fluorite-type Al₂Pt in Fm-3m
functional: r²SCAN
remark: not checked against measurements
SF,open/SF,total: 86 %
contribution of closed hole sheets to the total Fermi surface area: 13 %

pseudomorphic Ni film on Rh(100)
functional: RPBE
remark: the same calculation in r2SCAN+rVV10 missed its lab check on wetting
differential formation energy per atom of monolayer 1, unstrained bulk metal reference (wetting if negative): -0.03 eV
formation energy per atom of monolayer 2 relative to the unstrained bulk metal: 0.10 eV
formation energy per atom of monolayer 3 relative to the unstrained bulk metal: 0.07 eV
surface energy change Δγ at 1 ML, with the film metal referenced to its bulk: -0.07 J/m2
adsorption energy per atom of the first monolayer, free-atom reference (positive = exothermic): 4.17 eV
energy per atom for the first ML to go subsurface, under the outermost substrate layer: 0.15 eV

4H-SiC, point defect Sc_{Si}, 4H polytype, quasi-cubic (k) Si site, charge -1, no free-carrier scattering, averaged over directions
functional: HSE06 (partly with r²SCAN force constants) + T-matrix and Boltzmann transport
remark: the same calculation in r2SCAN missed its lab check on dopants that give free carriers; the defect's scattering is probably a little low; from a small supercell, whose images affect the defect strongly
phonon thermal conductivity at 300 K and a defect density of 1 × 10¹⁷ cm⁻³: 470 W/m-K
lattice thermal conductivity at 300 K for a defect concentration of 1 × 10¹⁸ cm⁻³: 455 W/m-K
lattice thermal conductivity κl (300 K, 1e19 defects/cm³): 377 W/m-K
phonon thermal conductivity at 300 K and a defect density of 1 × 10²⁰ cm⁻³: 223 W/m-K
κL at 300 K with 1 × 10²¹ defects/cm³: 96.7 W/m-K

homogeneous gas-phase silylation step MoOCl₃ + SiHCl₃ → MoO(SiCl₃)Cl₂ + HCl
functional: ωB97M-V//ωB97X-D3(BJ)
Eckart tunneling correction factor for the highest transition state at 100 °C: 1.4
Eckart tunneling correction factor for the highest transition state at 200 °C: 1.2
Eckart tunneling correction factor for the highest transition state at 300 °C: 1.2
Eckart tunneling correction factor for the highest transition state at 400 °C: 1.1

orthorhombic Li₇Ge₂ in Cmmm, r2SCAN structure, axes c < a < b
functional: PBEsol + Boltzmann transport with a constant relaxation time
remark: the same calculation in r2SCAN missed its lab check on Hall coefficients for a constant mean free path; so anisotropic that a polycrystal's value can lie far from the mean
normal Hall coefficient at 295 K (low field along a, negative for n-type conduction): -6.21 ×10⁻¹⁰ m³/C
ordinary Hall coefficient for B ∥ b and ωcτ ≪ 1 at 295 K (RH < 0 for electrons): -2.07 ×10⁻¹⁰ m³/C
weak-field ordinary Hall constant at 295 K for a c-axis field (positive if hole-like): -1.42 ×10⁻¹⁰ m³/C
ordinary ⟨RH⟩ (295 K, B → 0, orientation average): -3.23 ×10⁻¹⁰ m³/C

Ge(111), with one H on each top Ge atom, etch step (*Ge)3GeH + H2(g) → (*Ge)2GeH2 + *GeH (H2 breaking the Ge-Ge back bond), 1.25 nm² cell
functional: HSE06-D3(BJ)//r²SCAN+rVV10
remark: not checked against measurements
pre-reaction adsorption energy (negative = favorable): -0.05 eV
product energy relative to the separated reactants: 1.04 eV

gaseous LaMe2⁻, singlet, anion of: dimethyllanthanum
functional: r²SCAN-D4//ωB97X-D3(BJ)
singlet–triplet splitting ΔEST (triplet minus singlet, no ZPE): 0.09 eV

a-SiO₂ with a surface OH coverage of 4.1 per nm², reaction MoF6 → MoF5* + F* at a full inhibitor layer of trimethoxy(propyl)silane (bound by Si(nPr)(OMe)3 + H* → SiC5H13O2* + CH4O; 2.8 per nm²), 1.45 nm² cell, gas at 10 Pa
functional: transition-state theory on optB88-vdW//r²SCAN+rVV10
remark: not checked against measurements; an inhibitor lifts off the surface, over an unknown barrier; an unconfirmed saddle; includes a rearrangement of the surface; one patch of a glass that a learned potential made; the slab has a lower form; with estimated vibrations
lg(k/s⁻¹) for the reaction starting from the adsorbed state, 400 °C: 0.0

amorphous indium-zinc oxide (1:5 In:Zn), Zn atom (bonded to 5 O; 3.74 Å from the defect) at an O vacancy holding one H (charge +1; as H on metal; the missing O was bonded to 4 Zn; nearest metals Zn at 1.8 Å, Zn at 1.8 Å, Zn at 2.4 Å, Zn at 2.9 Å and Zn at 3.1 Å)
functional: r²SCAN
remark: such values missed their lab check; a learned potential made the glass
⁶⁷Zn quadrupole coupling constant (C_Q): 15.6 MHz
asymmetry parameter η of the electric field gradient tensor: 0.51

wurtzite GaN in P6₃mc, point defect Ir_{Ga}, net spin 1 μB at charge +1 and 2 μB at charge 0
functional: HSE06 + one-dimensional multiphonon theory
remark: from an extrapolated curve; other routes probably dominate; such values missed their lab check badly, and real capture can be far faster
σn (direct multiphonon, 300 K, q = +1): 1e-15 cm²
σn (direct multiphonon, 150 K, q = +1): 9.3e-16 cm²
σn (direct multiphonon, 450 K, q = +1): 1.5e-15 cm²
electron capture coefficient Cn at 300 K by direct multiphonon capture, initial charge state +1: 2.7e-08 cm³/s
thermal activation energy of σn near 300 K, electron capture at q = +1: 0.02 eV
direct multiphonon hole capture cross-section at 300 K, charge state 0: 5e-21 cm²

bare Mo(110), surface Mo atom (bonded to 10 Mo, and to 2 F of the adsorbate; level with the adsorbate-free surface's top heavy atom; one of 4 alike) beside reacted SF6 (split into S (on Mo) and 6 × F (on Mo)), coverage 0.89 per nm²
functional: RPBE ΔSCF on r²SCAN+rVV10 geometries
remark: its lab check passed, but had no case like this; other products may be lower
Mo 3d5/2 BE (vs. EF, one-point calibration to experiment): 227.96 eV
Mo 3d5/2 BE shift from the substrate signal: 0.07 eV

nitrided SiO₂ film on a 4H-SiC(11-20) substrate, model's 2 C atoms bonded to three Si and one H in the 4H-SiC in a stack
functional: PBEsol on HSE06 geometries
remark: atoms' shifts narrowly missed their lab check; one small model of the interface
mean initial-state C 1s binding-energy shift (relative to the mean line inside the 4H-SiC): -0.07 eV
lowest initial-state C 1s binding-energy shift (relative to the mean line inside the 4H-SiC): -0.10 eV
highest initial-state C 1s binding-energy shift (relative to the mean line inside the 4H-SiC): -0.05 eV

gaseous Rh(OMe)3, name: trimethoxorhodium
functional: PBE0-D3(BJ)//ωB97X-D3(BJ)
remark: not checked against measurements
IP_vert: 8.33 eV
adiabatic ionisation energy: 7.90 eV
EA_v: 0.68 eV
EA_adiab: 1.80 eV
anion VDE: 2.48 eV

gaseous GeCl3(dmae), dmae: 2-dimethylaminoethoxo
functional: PBE0-D3(BJ)
shortest Ge-Cl bond length (center to ligand): 2.161 Å
d_max(Ge-Cl), center to ligand: 2.172 Å
d(Ge-O), centre to ligand: 1.774 Å
d(Ge-N), centre to ligand: 2.324 Å
intrinsic atomic orbital (IAO) charge of the central Ge atom: 1.14 e
Bader charge of the central Ge atom: 2.11 e

a-HfO₂ with a surface OH coverage of 6.7 per nm², (cyclopentadienyl)tris(dimethylamido)hafnium adsorbed on a full inhibitor layer of iodoethane (bound by EtI → C2H5* + I*; 1.7 per nm²), less one molecule per cell,, 1.19 nm² cell
functional: optB88-vdW//r²SCAN+rVV10
remark: not checked against measurements; one patch of a glass that a learned potential made
adsorption energy of the intact molecule, negative when bound: -1.55 eV

the first transition state in the aqueous cleavage of the Zr-O bond of Zr(OH)3-OZr(OH)3 (a cluster model of ZrO2) by H2O2 (keeping its O-O bond), 3 further explicit waters, etchant at 1 mol/L, a path on which the metal first binds the new group; at this point: Zr-O forms
functional: B3LYP-D4/C-PCM
Zr-O bond distance (bond to the leaving group): 1.978 Å
unsigned wavenumber of the imaginary mode: 85 cm^-1
incipient Zr–O bond length: 3.189 Å
entering group–reaction centre–leaving group angle: 73 °